Calculated properties

wurtzite AlN, W(Al) center, charge -1, spin 2, about Cs symmetry, nucleus: N with 3 Al at 1.85 to 1.87 Å and 1 W at 2.09 Å, 2.09 Å from the atom with the most spin by PBEsol on HSE06 geometries (remark: sensitive to the k-mesh) -> ¹⁴N Fermi contact hyperfine constant -0.27 MHz, nitrogen-14 anisotropic hyperfine parameter (A∥ − a)/2 -0.76 MHz, e²Qq/h (¹⁴N) 0.73 MHz, Voronoi atomic spin population ρ 0.166 electrons